amorphous InGaZnO4 (cooled at 3 K/ps), O atom (bonded to 2 Ga and 2 Zn; 3.01 Å from the defect) at interstitial H (charge +1; as a hydroxyl; nearest metals Zn at 2.4 Å, Zn at 2.5 Å, In at 2.7 Å, Ga at 2.7 Å and Zn at 2.8 Å)
functional: HSE06 on r2SCAN geometries
remark: such values missed their lab check; a learned potential made the glass; includes a lasting rearrangement of the glass
C_Q(¹⁷O): -3.03 MHz